Simulation summary

At the DFT-PBEsol level, ordered In0.5Ga0.5N (P3m1, No. 156) (-1% (0001) biaxial strain) shows a mean atomic volume of 13.2 Å^3/atom.
At the MACE-MPA-0 (machine-learned potential) level, La2YAl3O9 (P4/mmm, No. 123) (+0.75% (001) biaxial strain) shows a mean atomic volume of 10.9 Å^3/atom.